harmonic transition-state theory on r²SCAN+rVV10//rev-vdW-DF2 predicts that the reaction AlH2* → AlH* + H* on Ru(0001) (remark: the same calculation in rev-vdW-DF2 missed its lab check on barriers) has a log10 of the forward rate constant in s⁻¹ at 200 °C of 13.0, a log10 of the forward rate constant in s⁻¹ at 300 °C of 13.1, a log10 of the forward rate constant in s⁻¹ at 400 °C of 13.1 and a log10 of the reverse rate constant in s⁻¹ at 300 °C, per site at unit coverages of 12.0.